initially bare TiN(100), then modified (added O: 8.4 per nm²), recoil ejection of Ti from the surface, kick along the outward normal to the Ti atom, which has 1 Ti-N and 4 Ti-O bonds to the surface and lies 0.25 Å below the highest atom, 0.71 nm² cell at 0 K by r2SCAN -> length of its Ti-N bond to the surface (before the kick) 1.92 Å, mean length of its Ti-O bonds to the surface (before the kick) 1.94 Å, Bader charge of the kicked Ti (before the kick) 2.17 e, mean Bader charge of the N bonded to it (before the kick) -1.44 e, mean Bader charge of the O bonded to it (before the kick) -1.06 e
amorphous 4:1:1 indium-gallium-zinc oxide, O atom (bonded to 4 In; 3.65 Å from the defect) at interstitial H (charge -1; as a hydroxyl; nearest metals Zn at 2.5 Å, In at 2.5 Å, In at 2.7 Å, In at 2.8 Å and In at 3.0 Å) by r2SCAN (remark: not checked against measurements; a learned potential made the glass; metals trap two of the electrons, and in HSE06 such forms are almost never as stable as charge +1; includes a lasting rearrangement of the glass; without the cell's charged background, about 0.2 eV higher per unit of positive charge; with the core hole its sign may differ) -> initial-state O 1s binding-energy shift (relative to its element's mean in the defect-free film) 0.43 eV, initial-state O 1s binding-energy shift (relative to the same atom without the defect) 0.35 eV